Sb2PAs (R3m, rhombohedral) / SevenNet-l3i5 (machine-learned potential) / E_f 0.26 eV/atom
Pt3Co5SiGe3 (P3m1, trigonal) / DFT-PBEsol / E_f -0.28 eV/atom